Q: What does r2SCAN, against HSE06's band edges give for interstitial H in KBa3(N3)Te3 [P2/m]?
A: The donor transition level below the conduction band minimum is 1.21 eV, the E$_{A}$ − E$_{V}$ is 1.24 eV and the energy separation between the deepest defect level and the nearest band edge is 1.21 eV.

Q: What does r2SCAN+rVV10, against HSE06's band edges give for H in an interstitial position in Re$_{2}$Se$_{3}$Te [No. 2]?
A: The donor transition level below the conduction band minimum is 0.37 eV, the H$_{i}$ acceptor level above the VBM is 1.01 eV and the energy separation between the deepest defect level and the nearest band edge is 0.37 eV.

Q: What does r2SCAN, against HSE06's band edges give for a P-on-S substitution in KLiS [No. 129]?
A: The donor transition level below the conduction band minimum is 3.47 eV, the dopant's acceptor transition level relative to the VBM is 1.93 eV and the energy separation between the deepest defect level and the nearest band edge is 1.93 eV.

Task: estimate the r2SCAN, against HSE06's band edges result for interstitial H in SnTa2O6 [C2/c].
Answer: donor transition level below the conduction band minimum 0.64 eV, H$_{i}$ acceptor level above the VBM 2.40 eV and energy separation between the deepest defect level and the nearest band edge 0.64 eV

Q: What does r2SCAN, against HSE06's band edges give for a S-on-Cl substitution in ClLi$_{4}$N [No. 166]?
A: The donor transition level below the conduction band minimum is 2.84 eV, the E$_{A}$ − E$_{V}$ is 0.57 eV and the energy separation between the deepest defect level and the nearest band edge is 0.57 eV.

Q: What does r2SCAN+rVV10, against HSE06's band edges give for P on S's site in Ac2TeS2 [P-3m1]?
A: The donor transition level below the conduction band minimum is 2.26 eV, the dopant's acceptor transition level relative to the VBM is 1.07 eV and the energy separation between the deepest defect level and the nearest band edge is 1.07 eV.

Task: estimate the r2SCAN, against HSE06's band edges result for a Be-on-Al substitution in Al$_{2}$F$_{3}$H$_{3}$ [No. 148].
Answer: donor transition level below the conduction band minimum 1.42 eV, dopant's acceptor transition level relative to the VBM 3.16 eV and energy separation between the deepest defect level and the nearest band edge 1.42 eV

Task: estimate the r2SCAN+rVV10, against HSE06's band edges result for H in an interstitial position in Br$_{6}$Cu$_{2}$Zr [No. 5].
Answer: donor transition level below the conduction band minimum 1.24 eV, H$_{i}$ acceptor level above the VBM 1.56 eV and energy separation between the deepest defect level and the nearest band edge 1.24 eV

Task: estimate the r2SCAN, against HSE06's band edges result for H in an interstitial position in Ca$_{5}$FSb$_{3}$ [No. 62].
Answer: donor transition level below the conduction band minimum 0.97 eV, E$_{A}$ − E$_{V}$ 0.65 eV and energy separation between the deepest defect level and the nearest band edge 0.65 eV

Q: What does r2SCAN, against HSE06's band edges give for a P-on-S substitution in InS$_{3}$Sc [No. 141]?
A: The donor transition level below the conduction band minimum is 1.31 eV, the E$_{A}$ − E$_{V}$ is 1.11 eV and the energy separation between the deepest defect level and the nearest band edge is 1.11 eV.

Task: estimate the r2SCAN+rVV10, against HSE06's band edges result for interstitial H in LiCu2I3 [Imm2].
Answer: donor transition level below the conduction band minimum 3.06 eV, H$_{i}$ acceptor level above the VBM 1.02 eV and energy separation between the deepest defect level and the nearest band edge 1.02 eV

Q: What does r2SCAN+rVV10, against HSE06's band edges give for H in an interstitial position in AsSbSe$_{3}$ [No. 14]?
A: The donor transition level below the conduction band minimum is 0.72 eV, the H$_{i}$ acceptor level above the VBM is 1.04 eV and the energy separation between the deepest defect level and the nearest band edge is 0.72 eV.

Q: What does a hydrogen-like model (on r2SCAN+rVV10's band mass) give for an In-on-Cd substitution in CdHg$_{2}$S$_{4}$Zn [No. 82] (remark: a hydrogen-like estimate)?
A: The donor transition level below the conduction band minimum is 0.01 eV and the energy separation between the deepest defect level and the nearest band edge is 0.01 eV.

Task: estimate the r2SCAN, against HSE06's band edges result for H in an interstitial position in Ca$_{2}$Sb$_{2}$Sr [No. 62].
Answer: donor transition level below the conduction band minimum 1.27 eV, H$_{i}$ acceptor level above the VBM 0.25 eV and energy separation between the deepest defect level and the nearest band edge 0.25 eV

Q: What does r2SCAN+rVV10, against HSE06's band edges give for interstitial H in Cs2SeBr6 [Fm-3m]?
A: The donor transition level below the conduction band minimum is 0.97 eV, the H$_{i}$ acceptor level above the VBM is 1.57 eV and the energy separation between the deepest defect level and the nearest band edge is 0.97 eV.

Task: estimate the r2SCAN, against HSE06's band edges result for H in an interstitial position in LaN$_{5}$Th$_{3}$ [No. 156].
Answer: donor transition level below the conduction band minimum 1.08 eV, H$_{i}$ acceptor level above the VBM 0.83 eV and energy separation between the deepest defect level and the nearest band edge 0.83 eV

Task: estimate the r2SCAN, against HSE06's band edges result for H in an interstitial position in BaMg$_{2}$Sb$_{2}$ [No. 62].
Answer: donor transition level below the conduction band minimum 0.83 eV, H$_{i}$ acceptor level above the VBM 0.47 eV and energy separation between the deepest defect level and the nearest band edge 0.47 eV

Q: What does r2SCAN, against HSE06's band edges give for H in an interstitial position in As$_{2}$P$_{12}$SnZn [No. 62] (remark: relaxed again to a volume 10% larger than its try's)?
A: The donor transition level below the conduction band minimum is 0.75 eV, the E$_{A}$ − E$_{V}$ is 0.88 eV, the energy separation between the deepest defect level and the nearest band edge is 0.75 eV and the ΔE$_{form}$(H_i, q = +1, E$_{F}$ = E$_{VBM}$) for a H$_{2}$ gas reservoir is 0.77 eV.

Q: What does r2SCAN, against HSE06's band edges give for H in an interstitial position in BeCdTe$_{2}$ [No. 122]?
A: The donor transition level below the conduction band minimum is 1.68 eV, the H$_{i}$ acceptor level above the VBM is 0.98 eV and the energy separation between the deepest defect level and the nearest band edge is 0.98 eV.

Task: estimate the r2SCAN+rVV10, against HSE06's band edges result for a P-on-S substitution in AlLi$_{3}$S$_{3}$ [No. 15].
Answer: donor transition level below the conduction band minimum 4.42 eV, depth of the impurity acceptor level above the top of the valence band 1.73 eV and energy separation between the deepest defect level and the nearest band edge 1.73 eV

Task: estimate the r2SCAN+rVV10, against HSE06's band edges result for a Ca-on-La substitution in BiCl$_{6}$La [No. 174].
Answer: donor transition level below the conduction band minimum 4.30 eV, dopant's acceptor transition level relative to the VBM 1.11 eV and energy separation between the deepest defect level and the nearest band edge 1.11 eV

Task: estimate the r2SCAN+rVV10, against HSE06's band edges result for Sb on Te's site in Ra2TeSe [R-3m].
Answer: donor transition level below the conduction band minimum 2.07 eV, E$_{A}$ − E$_{V}$ 1.43 eV and energy separation between the deepest defect level and the nearest band edge 1.21 eV

Task: estimate the r2SCAN, against HSE06's band edges result for H in an interstitial position in S$_{2}$TeY$_{2}$ [No. 71].
Answer: donor transition level below the conduction band minimum 1.16 eV, H$_{i}$ acceptor level above the VBM 1.46 eV and energy separation between the deepest defect level and the nearest band edge 1.16 eV

Task: estimate the r2SCAN, against HSE06's band edges result for N on O's site in PbThV2O8 [I-4].
Answer: donor transition level below the conduction band minimum 2.35 eV, E$_{A}$ − E$_{V}$ 1.17 eV and energy separation between the deepest defect level and the nearest band edge 1.17 eV

Task: estimate the r2SCAN, against HSE06's band edges result for H in an interstitial position in N$_{3}$ScW [No. 148].
Answer: donor transition level below the conduction band minimum 0.22 eV, H$_{i}$ acceptor level above the VBM 2.72 eV and energy separation between the deepest defect level and the nearest band edge 0.22 eV

Q: What does r2SCAN+rVV10, against HSE06's band edges give for interstitial H in Cs3Ir2Br9 [P-3m1]?
A: The donor transition level below the conduction band minimum is 1.14 eV, the H$_{i}$ acceptor level above the VBM is 1.12 eV and the energy separation between the deepest defect level and the nearest band edge is 0.69 eV.

Q: What does r2SCAN, against HSE06's band edges give for H in an interstitial position in Cs$_{2}$O$_{3}$Sn$_{2}$ [No. 199]?
A: The donor transition level below the conduction band minimum is 0.99 eV, the H$_{i}$ acceptor level above the VBM is 1.22 eV and the energy separation between the deepest defect level and the nearest band edge is 0.99 eV.

Q: What does r2SCAN+rVV10, against HSE06's band edges give for H in an interstitial position in Ag$_{2}$Cl$_{6}$Te [No. 162]?
A: The donor transition level below the conduction band minimum is 0.97 eV and the energy separation between the deepest defect level and the nearest band edge is 0.97 eV.

Task: estimate the r2SCAN, against HSE06's band edges result for H in an interstitial position in AgInMg$_{2}$Te$_{4}$ [No. 7].
Answer: donor transition level below the conduction band minimum 0.77 eV, E$_{A}$ − E$_{V}$ 1.16 eV and energy separation between the deepest defect level and the nearest band edge 0.77 eV

Q: What does r2SCAN, against HSE06's band edges give for a Pb-on-Bi substitution in orthorhombic Bi$_{2}$O$_{6}$W [No. 29]?
A: The donor transition level below the conduction band minimum is 2.21 eV, the E$_{A}$ − E$_{V}$ is 1.14 eV and the energy separation between the deepest defect level and the nearest band edge is 1.14 eV.

Task: estimate the r2SCAN+rVV10, against HSE06's band edges result for an Al-on-Ti substitution in O$_{3}$PbTi [No. 148].
Answer: donor transition level below the conduction band minimum 3.05 eV

Task: estimate the r2SCAN+rVV10, against HSE06's band edges result for a S-on-Cl substitution in CdCl$_{3}$Tl [No. 62].
Answer: donor transition level below the conduction band minimum 4.01 eV, dopant's acceptor transition level relative to the VBM 1.14 eV and energy separation between the deepest defect level and the nearest band edge 1.14 eV